PdPtSi2 (P21/m) by WC → density of states within about 0.2 eV of the Fermi level 0.266 states/eV per atom